## Pb5SSe3Te(010) (Cm, no. 8), film thickness 4.3 Å
DFT-PBEsol results
ionisation energy: 4.64 eV

## rock-salt magnesium oxide, As_Mg, substitution level 1/27
r2SCAN+rVV10 results
computed largest spacing between adjacent energy levels near the Fermi level: 3.573 eV
computed HOMO-LUMO gap: 0.000 eV
experiment: undoped MgO (rock-salt, Fm-3m): band gap 7.8 eV (approximate)

## BaPtZn3 (I4mm, no. 107)
DFT-r2SCAN results
unit cell dimension a: 4.461 angstrom
c: 10.72 angstrom

## CsTlZn2Sb2 (P-3m1), (11-20) surface, 6.8 Å film
HISS results
E_vac − E_CBM: 2.90 eV

## Y2LuScO6 (P21/c, no. 14)
HISS results
computed band-gap energy: 6.87 eV

## Zr3Mn3Ge2Si, thin (10-10)-oriented layer, thickness: approx. 11 Å, indexing: ordered cell
vdW-DF2 results
computed band-gap energy: 0.00 eV

## Cu3Au-type PtCu3, Lu_Pt, substitution level 1/8
DFT-r2SCAN results
unit cell dimension a: 3.710 angstrom
avg. dopant–NN distance (12 neighbors): 2.689 angstrom
per-atom volume change ΔV/V_0: 2.205 %

## Na3Ba3AsSb2, thin (10-10)-oriented layer, film thickness ~7 Å, plane indexed on the ordered lattice, Ca replacing the outermost Ba atoms
DFT-HSE06 results
E_vac − E_CBM: 3.23 eV

## In2AlP3 (P3m1, no. 156), Mg_In (site 3 of 4), substitution level 1/16
DFT (LDA) results
remark: doubtful
M_tot per cell: 0.002 μB
maximum local spin moment: 0.000 μB

## SnGe3Se4S4 (P1, no. 1)
HSE06+D3(BJ) results
computed band-gap energy: 2.46 eV

## MgNiP2O7 (C2, no. 5), N_O (site 1 of 4), substitution level 1/21
PBEsol+DMFT results
largest long-lived d-shell local moment in the paramagnetic state: 1.880 μB
max. instantaneous d moment: 1.911 μB

## Ga2Al2PSbAs2 (Pm)
DFT-r2SCAN results
bulk modulus B_0: 72 GPa